Calculated properties

Within PBEsol on rescaled r²SCAN geometries, F at a vacancy trap site in hexagonal Ti [P63/mmc] (vacancy creation plus F insertion beside 5 Ti, HF dissociating to supply F and give off H2) (remark: not checked against measurements) is found to have a solution energy E_sol excluding zero-point energy of 0.82 eV and a zero-point-corrected dissolution energy (zero-point term from r²SCAN) of 0.76 eV.

Within PBE0-D3(BJ) on r²SCAN+rVV10 geometries, one Xe atom in porous methylated silica glass (SiCOH) containing two CH3 groups per three Si (modeled by Si27C18O45H54) (lowest-energy interstitial site of one cell, centre 2.48 Å from the nearest pristine host atom, shortest contact with the host Xe···H 3.18 Å) (remark: not checked against measurements; the glass is a bond-switching model) is found to have an incorporation energy relative to the isolated gas species (negative if bound) of -0.31 eV.

an extra Zn atom in amorphous hydrogenated SiC (SiC:H) containing 42% H (charge state +2, E_F at midgap, averaged over the lowest-energy site of each cell) was studied in r2SCAN meta-GGA (remark: not checked against measurements; the glass is a bond-switching model; charge or spin leaves the guest in some cells), where its heat of solution relative to bulk Zn equals 4.16 eV and its E_sol vs. isolated Zn atom equals 2.69 eV.

F in an interstitial position (F_i) in cubic TiN [Fm-3m] (most favorable position, F surrounded by 4 Ti and 4 N atoms, supplied by HF decomposition with H2 evolution) was studied in PBEsol on rescaled r²SCAN geometries (remark: not checked against measurements), where its solution energy E_sol excluding zero-point energy equals 5.55 eV and its zero-point-corrected dissolution energy (zero-point term from r²SCAN) equals 5.54 eV.

Within r²SCAN+rVV10, one H2 molecule in a-Si3N4 (lowest-energy interstitial site of one cell, centre 2.68 Å from the nearest pristine host atom, shortest contact with the host H···N 2.50 Å) (remark: not checked against measurements; a learned potential made the glass; for the intact gas, which may also react with the glass) is found to have an incorporation energy relative to the isolated gas species (negative if bound) of 0.01 eV and a solution-energy zero-point correction ΔE_ZPE of 0.13 eV.

an interstitial Na atom in organosilicate glass (SiCOH) with a single methyl group per Si (charge state +1, E_F at midgap, averaged over the lowest-energy site of each cell) was studied in r2SCAN meta-GGA (remark: not checked against measurements; the glass is a bond-switching model), where its heat of solution relative to bulk Na equals -1.15 eV and its E_sol vs. isolated Na atom equals -2.22 eV.

One H2 molecule in BPSG with an atomic ratio B:P:Si = 3:2:14 (modeled as Si28B6P4O75) (lowest-energy interstitial site of one cell, centre 2.98 Å from the nearest pristine host atom, shortest contact with the host H···O 2.73 Å) was studied in r²SCAN+rVV10 (remark: not checked against measurements; the glass is a bond-switching model), where its incorporation energy relative to the isolated gas species (negative if bound) equals -0.12 eV and its solution-energy zero-point correction ΔE_ZPE equals 0.06 eV.

Within r²SCAN+rVV10, one H2O molecule in hydrogenated amorphous SiCN with 39 atomic percent hydrogen (simulated as Si36N22C28H54) (lowest-energy interstitial site of one cell, centre 1.84 Å from the nearest pristine host atom, shortest contact with the host O···H 1.83 Å) (remark: not checked against measurements; the glass is a bond-switching model; for the intact gas, which may also react with the glass) is found to have an incorporation energy relative to the isolated gas species (negative if bound) of -0.67 eV and a solution-energy zero-point correction ΔE_ZPE of 0.09 eV.

Within PBE0-D3(BJ) on r²SCAN+rVV10 geometries, one HCl molecule in SiO2 (amorphous, low density) (lowest-energy interstitial site of one cell, centre 3.29 Å from the nearest pristine host atom, shortest contact with the host H···O 2.01 Å) (remark: not checked against measurements; the glass is a bond-switching model) is found to have an incorporation energy relative to the isolated gas species (negative if bound) of -0.41 eV.

an Ni-atom interstitial in amorphous SiCN:H film material with hydrogen concentration of 39 at.% (charge state q = 0, lowest-energy site per supercell, averaged over supercells) was studied in HSE06 on r²SCAN geometries (remark: not checked against measurements; the glass is a bond-switching model), where its E_sol vs. isolated Ni atom equals -2.18 eV.

The V_Al–O complex in cubic AuAl2 [Fm-3m] (O adjacent to 3 Al, after one lattice Au hops into the Al vacancy, counting the cost of creating the vacancy, H2O as O source with H2 evolved, pure Al as sink for the removed atom) was studied in r²SCAN+rVV10 on rescaled r²SCAN geometries (remark: not checked against measurements), where its solution energy E_sol excluding zero-point energy equals 1.54 eV and its zero-point-corrected dissolution energy (zero-point term from r²SCAN) equals 1.32 eV.

an extra Zn atom in porous organosilicate glass (SiCOH) with two methyl groups to three Si (charge +1, Fermi level at mid-gap, mean over cells' lowest sites) was studied in DD-PBE0 on r²SCAN geometries (remark: not checked against measurements; the glass is a bond-switching model), where its E_sol vs. isolated Zn atom equals 0.26 eV.

Cl in an interstitial position (Cl_i) in trigonal Ta2N [P-31m] (energetically most favorable site, Cl dislodges N and takes its place, 6 Ta and 1 N around Cl, host N moved off regular sites, for HCl decomposing to dissolved Cl and free H2) was studied in r2SCAN meta-GGA (remark: not checked against measurements; the lowest interstitial has a host atom off its site, which may take a high barrier to reach), where its solution energy E_sol excluding zero-point energy equals 6.31 eV and its ZPE-corrected solution energy equals 6.32 eV.

C in an interstitial position (C_i) in trigonal Ni2Al3 [P-3m1] (most favorable C site, 1 Ni + 4 Al coordination, μ_C = μ(diamond)) was studied in r²SCAN+rVV10 on rescaled r²SCAN geometries (remark: not checked against measurements), where its solution energy E_sol excluding zero-point energy equals 2.92 eV.

an extra Na atom in ordinary-density amorphous SiO2 built by bond switching (charge state q = 0, lowest-energy site per supercell, averaged over supercells) was studied in r2SCAN meta-GGA (remark: not checked against measurements; the glass is a bond-switching model; charge or spin leaves the guest in some cells), where its heat of solution relative to bulk Na equals 0.77 eV and its E_sol vs. isolated Na atom equals -0.31 eV.

Within PBEsol on r²SCAN geometries, Ru on N's site in Ti2CN [I41/amd] (an ordered alloy) (remark: not checked against measurements) is found to have a Ru impurity formation energy, referenced to bulk Ru and N2 of 8.40 eV.

Within r²SCAN+rVV10 on rescaled r²SCAN geometries, the V_Al–P complex in cubic IrAl [Pm-3m] (P with 8 Ir and 6 Al neighbors, incl. vacancy formation, μ_P from PH3 with H2 released, μ_Al from pure Al) (remark: not checked against measurements; the real crystal is probably full of vacancies, unlike this ideal one) is found to have a solution energy E_sol excluding zero-point energy of 3.77 eV and a zero-point-corrected dissolution energy (zero-point term from r²SCAN) of 3.56 eV.

Within PBEsol on r²SCAN geometries, Li on Al's site in Al3Sc [Pm-3m] (rich limits set by the pure elements or spontaneous vacancies, ignoring other compounds) (remark: not checked against measurements) is found to have a solution energy of Li under Al-rich conditions, relative to bulk Li of 0.31 eV and a solution energy of Li under Sc-rich conditions, relative to bulk Li of -0.32 eV.

an added Li atom in a-Ta3N5 (charge state +1, E_F at midgap, averaged over the lowest-energy site of each cell) was studied in PBEsol on r²SCAN geometries (remark: not checked against measurements; a learned potential made the glass), where its heat of solution relative to bulk Li equals -2.80 eV and its E_sol vs. isolated Li atom equals -4.48 eV.

Within RPBE on r²SCAN geometries, an added Sb atom in a-Ta2N (starting positions at the largest voids, after relaxation, mean over sites) (remark: not checked against measurements; a learned potential made the glass; the glass settled further at some sites) is found to have a heat of solution relative to bulk Sb of 0.53 eV.

Within r²SCAN+rVV10 on r²SCAN geometries, an added Na atom in a-Nb2O5 (charge state +1, E_F at midgap, averaged over the lowest-energy site of each cell) (remark: not checked against measurements; a learned potential made the glass) is found to have a heat of solution relative to bulk Na of -3.67 eV and an E_sol vs. isolated Na atom of -4.80 eV.

Sn at the Al position (SnAl) in tetragonal TiAl3 [I4/mmm] (most favorable crystallographically distinct site, rich conditions limited only by the pure elements or spontaneous vacancies, no other intermetallics or compounds included) was studied in PBEsol on r²SCAN geometries (remark: not checked against measurements), where its solution energy of Sn under Ti-rich conditions, relative to bulk Sn equals -0.29 eV and its solution energy of Sn under Al-rich conditions, relative to bulk Sn equals 0.25 eV.

Within r²SCAN+rVV10 on r²SCAN geometries, an extra K atom in amorphous SiOₓ with x = 1.5 (charge +1, Fermi level at mid-gap, mean over cells' lowest sites) (remark: not checked against measurements; the glass is a bond-switching model) is found to have a heat of solution relative to bulk K of -1.81 eV and an E_sol vs. isolated K atom of -2.73 eV.

a single Ru atom inserted into the a-Si:H network at 10 at.% H (charge state +1, E_F at midgap, averaged over the lowest-energy site of each cell) was studied in HSE06 on r²SCAN geometries (remark: not checked against measurements; a learned potential made the glass; an electronic state is unsure; charge or spin leaves the guest in some cells; the glass settled further in some cells), where its E_sol vs. isolated Ru atom equals -5.66 eV.